Computed values

amorphous HfO$_{2}$ surface bearing 6.7 OH groups per nm², reaction C5H13O3Si* + H* → C5H14O3Si at a full inhibitor layer of trimethoxy(propyl)silane (bound by Si(nPr)(OMe)3 + H* → SiC5H13O2* + CH4O; 2.5 per nm²), 1.19 nm² cell / transition-state theory on optB88-vdW//r²SCAN+rVV10 (remark: r2SCAN+rVV10 missed its lab check on layers' densities and losses; a higher saddle may lie on the way; one patch of a glass that a learned potential made; the loss may only thin the layer) / log10 of the net turnover frequency in s⁻¹ at 150 °C, neglecting competing reactions -4.5 / log10 of the net turnover frequency in s⁻¹ at 250 °C, neglecting competing reactions 0.5 / log10 of the net turnover frequency in s⁻¹ at 350 °C, neglecting competing reactions 3.9 / log10 of the net turnover frequency in s⁻¹ at 450 °C, neglecting competing reactions 6.3
bare Ru(0001), reaction CoCp(CO)2 → Co(C5H5)(CO)* + CO* (CoCp(CO)2 = dicarbonyl(cyclopentadienyl)cobalt) at a full inhibitor layer of butanethiol (bound by BuSH → C4H9S* + ½ H2; 5.7 per nm²), less one molecule per cell,, 1.57 nm² cell, gas at 10 Pa / transition-state theory on rev-vdW-DF2//r²SCAN+rVV10 (remark: not checked against measurements; from a constrained structure, not a true saddle; its electronic state is in doubt; the inhibitors move aside, over an unknown barrier; the top may be a constrained point on the way into the layer; with estimated vibrations) / log10 of the net turnover frequency in s⁻¹ at 150 °C, neglecting competing reactions -13.8 / log10 of the net turnover frequency in s⁻¹ at 250 °C, neglecting competing reactions -11.4 / log10 of the net turnover frequency in s⁻¹ at 350 °C, neglecting competing reactions -9.7
bare Mo(110), reaction Mo(CO)6 → Mo(CO)5* + CO* at a full inhibitor layer of pyridine (bound by pyridine → C5H4N* + ½ H2; 4.6 per nm²), less one molecule per cell,, 1.54 nm² cell, gas at 10 Pa / transition-state theory on optB88-vdW//r²SCAN+rVV10 (remark: not checked against measurements; from a constrained structure, not a true saddle; the rate leaves out the wait in a deeper state, so may be far too fast; the top may be a constrained point on the way into the layer; with estimated vibrations) / log10 of the net turnover frequency in s⁻¹ at 150 °C, neglecting competing reactions 1.1 / log10 of the net turnover frequency in s⁻¹ at 250 °C, neglecting competing reactions 0.5 / log10 of the net turnover frequency in s⁻¹ at 350 °C, neglecting competing reactions -0.1
Cu$_{2}$O(100) with a bridging OH density of 5.6 nm⁻², as a model of the native oxide on Cu, reaction C5H7O2* + H2 → Hacac + H* at a full inhibitor layer of acetylacetone (enol) (bound by Hacac + OH* → C5H7O2* + H2O; 2.8 per nm²), 1.43 nm² cell, gas at 10 Pa / transition-state theory on rev-vdW-DF2//r²SCAN+rVV10 (remark: r2SCAN+rVV10 missed its lab check on layers' densities and losses; a higher saddle may lie on the way) / log10 of the net turnover frequency in s⁻¹ at 150 °C, neglecting competing reactions -8.5 / log10 of the net turnover frequency in s⁻¹ at 250 °C, neglecting competing reactions -6.3 / log10 of the net turnover frequency in s⁻¹ at 350 °C, neglecting competing reactions -4.8 / log10 of the net turnover frequency in s⁻¹ at 450 °C, neglecting competing reactions -3.7